## intermetallic CaAg₃Zn₈ (P3m1, No. 156)
DFT (r2SCAN) results
colour CIELAB (L*): 86
colour CIELAB (a*): 1
colour CIELAB (b*): -1
colour CIELAB (C*): 1

## intermetallic TaNi₂Pt (I-4m2, No. 119)
DFT (r2SCAN) results
colour CIELAB (L*): 80
colour CIELAB (a*): -2
colour CIELAB (b*): 0.00
colour CIELAB (C*): 2